First-principles data

1. amorphous In-Ga-Zn oxide (In:Ga:Zn = 1:1:4), O atom (neighbours Ga at 1.85 Å (which has 3 O), Ga at 1.86 Å (4 O), Zn at 2.01 Å (4 O); 3.22 Å from the defect) at an O vacancy holding one H (charge 0; as H on metal; the missing O was bonded to 1 Ga and 2 Zn; nearest metals Ga at 1.8 Å, Zn at 1.9 Å, Zn at 2.1 Å, Zn at 3.2 Å and Zn at 3.2 Å): LAK on r2SCAN geometries (remark: not checked against measurements; a learned potential made the glass; this form is never the stable one in HSE06) oxygen-17 isotropic hyperfine coupling (HFC) -48.1 MHz, principal ¹⁷O HFCC (smallest in magnitude) -33.9 MHz, principal value of A(¹⁷O) with the second-largest magnitude -34.4 MHz, ¹⁷O hyperfine principal value (largest in magnitude) -76.2 MHz
2. amorphous Ga-Zn-O with Ga:Zn = 2:1, O atom (neighbours Ga at 1.87 Å (which has 3 O), Ga at 1.95 Å (5 O), Zn at 2.10 Å (4 O), Ga at 2.20 Å (5 O); 2.94 Å from the defect) at an O vacancy (charge +1; the missing O was bonded to 2 Ga and 2 Zn; nearest metals Ga at 1.8 Å, Ga at 2.0 Å, Zn at 2.5 Å, Zn at 2.5 Å and Zn at 2.8 Å): HSE06 on r2SCAN geometries (remark: not checked against measurements; a learned potential made the glass; this form is never the stable one in HSE06) oxygen-17 isotropic hyperfine coupling (HFC) -56.1 MHz, principal ¹⁷O HFCC (smallest in magnitude) -45.8 MHz, principal value of A(¹⁷O) with the second-largest magnitude -45.9 MHz, ¹⁷O hyperfine principal value (largest in magnitude) -76.4 MHz
3. InGaZnO4 quenched into the amorphous state at 270 K ps⁻¹, O atom (neighbours Ga at 1.79 Å (which has 3 O), Zn at 2.06 Å (4 O), In at 2.15 Å (6 O); 2.83 Å from the defect) at an O vacancy (charge +1; the missing O was bonded to 1 In, 1 Ga and 2 Zn; nearest metals Ga at 1.7 Å, In at 2.4 Å, Zn at 2.4 Å, Zn at 2.9 Å and Zn at 3.4 Å): HSE06 on r2SCAN geometries (remark: not checked against measurements; a learned potential made the glass; the structure isn't a minimum in HSE06; this form is never the stable one in HSE06) oxygen-17 isotropic hyperfine coupling (HFC) -47.1 MHz, principal ¹⁷O HFCC (smallest in magnitude) -32.6 MHz, principal value of A(¹⁷O) with the second-largest magnitude -33.6 MHz, ¹⁷O hyperfine principal value (largest in magnitude) -75.2 MHz
4. amorphous In-Ga oxide (In:Ga = 1:1), O atom (neighbours Ga at 1.87 Å (which has 3 O), In at 2.26 Å (6 O), In at 2.27 Å (6 O), In at 2.39 Å (6 O); 2.6 Å from the defect) at an O vacancy (charge +1; the missing O was bonded to 1 In and 2 Ga; nearest metals Ga at 1.9 Å, Ga at 2.0 Å, In at 2.5 Å, In at 2.9 Å and Ga at 3.2 Å): r2SCAN (remark: not checked against measurements; a learned potential made the glass; it may ionize in a larger cell; this form is never the stable one in HSE06) oxygen-17 isotropic hyperfine coupling (HFC) -83.0 MHz, principal ¹⁷O HFCC (smallest in magnitude) -72.0 MHz, principal value of A(¹⁷O) with the second-largest magnitude -72.0 MHz, ¹⁷O hyperfine principal value (largest in magnitude) -104 MHz
5. amorphous multicomponent oxide with In, Ga and Zn cations in a mole ratio of 3:2:1, O atom (neighbours Ga at 1.83 Å (which has 2 O), Ga at 1.90 Å (4 O), In at 2.12 Å (5 O); 2.72 Å from the defect) at an O vacancy holding one H (charge 0; as H on metal; the missing O was bonded to 2 In and 1 Ga; nearest metals Ga at 1.9 Å, In at 2.0 Å, In at 2.3 Å, Ga at 3.3 Å and Zn at 3.4 Å): r2SCAN (remark: not checked against measurements; a learned potential made the glass; it may ionize in a larger cell; this form is never the stable one in HSE06) oxygen-17 isotropic hyperfine coupling (HFC) -41.6 MHz, principal ¹⁷O HFCC (smallest in magnitude) -33.2 MHz, principal value of A(¹⁷O) with the second-largest magnitude -33.7 MHz, ¹⁷O hyperfine principal value (largest in magnitude) -58.0 MHz
6. amorphous In-Ga-Zn oxide (In:Ga:Zn = 1:3:6), O atom (neighbours Zn at 1.88 Å (which has 4 O), Zn at 1.91 Å (4 O), In at 2.13 Å (5 O); 2.81 Å from the defect) at an O vacancy (charge +1; the missing O was bonded to 1 Ga and 3 Zn; nearest metals Zn at 1.8 Å, Zn at 2.1 Å, Zn at 2.3 Å, Ga at 2.7 Å and Zn at 2.9 Å): LAK on r2SCAN geometries (remark: not checked against measurements; a learned potential made the glass; this form is never the stable one in HSE06) oxygen-17 isotropic hyperfine coupling (HFC) -53.4 MHz, principal ¹⁷O HFCC (smallest in magnitude) -44.1 MHz, principal value of A(¹⁷O) with the second-largest magnitude -44.2 MHz, ¹⁷O hyperfine principal value (largest in magnitude) -71.8 MHz
7. amorphous In-Zn oxide (In:Zn = 1:2), O atom (neighbours Zn at 1.96 Å (which has 4 O), Zn at 2.02 Å (4 O), Zn at 2.02 Å (5 O), In at 2.16 Å (5 O); 2.48 Å from the defect) at interstitial H (charge 0; as H on metal; nearest metals Zn at 1.7 Å, In at 2.1 Å, In at 2.5 Å, Zn at 2.9 Å and Zn at 3.0 Å): HSE06 on r2SCAN geometries (remark: a learned potential made the glass; the structure isn't a minimum in HSE06; this form is never the stable one in HSE06) oxygen-17 isotropic hyperfine coupling (HFC) -27.8 MHz, principal ¹⁷O HFCC (smallest in magnitude) -2.6 MHz, principal value of A(¹⁷O) with the second-largest magnitude -2.6 MHz, ¹⁷O hyperfine principal value (largest in magnitude) -78.3 MHz
8. amorphous In-Ga-Zn oxide (In:Ga:Zn = 1:2:1), O atom (neighbours In at 2.15 Å (which has 5 O), In at 2.17 Å (5 O), In at 2.18 Å (5 O), In at 2.19 Å (6 O); 2.79 Å from the defect) at an O vacancy (charge +1; the missing O was bonded to 2 In, 1 Ga and 1 Zn; nearest metals Zn at 2.1 Å, In at 2.2 Å, In at 2.3 Å, Ga at 2.5 Å and In at 3.3 Å): HSE06 on r2SCAN geometries (remark: not checked against measurements; a learned potential made the glass; this form is never the stable one in HSE06) oxygen-17 isotropic hyperfine coupling (HFC) -66.3 MHz, principal ¹⁷O HFCC (smallest in magnitude) -57.7 MHz, principal value of A(¹⁷O) with the second-largest magnitude -58.4 MHz, ¹⁷O hyperfine principal value (largest in magnitude) -83.0 MHz